{"formula": "C12H6Li2O4", "sg": "P2_1/c", "case": "(102)-oriented surface, top layer 2 H, then O, from the bulk band edges", "xc": "r²SCAN+rVV10", "CBM depth below vacuum [eV]": 3.27}